First-principles data

In₂Ga₂AsP₃ (P3m1)
functional: r²SCAN
formation energy: -0.38 eV/atom

sodium yttrium sulfide (I4₁/amd)
functional: PET-OMat-S (machine-learned potential)
formation energy: -1.84 eV/atom